Simulation summary

[GGA-PBEsol] rutile TiO2 supercell (8 formula units) with 3 Zr substituting for Ti, one quasirandom supercell at zero stress, space group Cm, ideal rutile setting a ≤ b, single-domain response at constant strain and 0 K (remark: the same calculation in r2SCAN+rVV10 missed its lab check; the cell is polar, so this may be a frozen ferroelectric's response; undoped rutile TiO2 comes out much too soft): dielectric constant along c between fields of ±1 MV/cm = 99.1, ΔPc at 1 MV/cm = 8.69 μC/cm2, charged energy density for a c-axis field of 1 MV/cm = 4.33 J/cm³